formula  symmetry  functional  result
tetragonal Ba2CaPd3Bi4  P-4m2, No. 115  r2SCAN+rVV10  Bi 6p electron count per atom (filled states) 3.9; occupied Bi 6p band center relative to the Fermi level -2.40 eV
LaPdAl4  Pmma  r2SCAN meta-GGA  Al 3p electron count per atom (filled states) 2.0; occupied Al 3p band center relative to the Fermi level -3.55 eV
monoclinic In6Se7  P21/m, No. 11  r2SCAN+rVV10  In 5s electron count per atom (filled states) 1.2; occupied In 5s band center relative to the Fermi level -5.43 eV; In 5p electron count per atom (filled states) 1.5; Se 4p electron count per atom (filled states) 4.5; occupied Se 4p band center relative to the Fermi level -3.11 eV
orthorhombic Y2Cu5Al5  Pmmm, No. 47  r2SCAN meta-GGA  Y 4d electron count per atom (filled states) 2.2; occupied Y 4d band center relative to the Fermi level -2.32 eV; Cu 3d electron count per atom (filled states) 9.7; occupied Cu 3d band center relative to the Fermi level -3.64 eV; Al 3p electron count per atom (filled states) 2.6; occupied Al 3p band center relative to the Fermi level -3.40 eV
monoclinic VSe3  P21/m, No. 11  r2SCAN+rVV10  V 3d electron count per atom (filled states) 3.8; occupied V 3d band center relative to the Fermi level -2.26 eV; Se 4p electron count per atom (filled states) 4.3; occupied Se 4p band center relative to the Fermi level -3.51 eV
hexagonal Cr4ZnGeC2  P-6m2, No. 187  r2SCAN meta-GGA  Cr 3d electron count per atom (filled states) 5.0; occupied Cr 3d band center relative to the Fermi level -2.62 eV; Zn 3d electron count per atom (filled states) 10; occupied Zn 3d band center relative to the Fermi level -7.07 eV; Ge 4s electron count per atom (filled states) 1.4; occupied Ge 4s band center relative to the Fermi level -9.07 eV
orthorhombic La6Si2Bi  Immm, No. 71  r2SCAN meta-GGA  Bi 6s electron count per atom (filled states) 1.6; occupied Bi 6s band center relative to the Fermi level -10.97 eV; Bi 6p electron count per atom (filled states) 3.6; occupied Bi 6p band center relative to the Fermi level -2.60 eV
Ag2HgSCl2  Cmc21  r2SCAN+rVV10  Cl 3p electron count per atom (filled states) 5.6; band center ε_3p − E_VBM of occupied Cl states -2.94 eV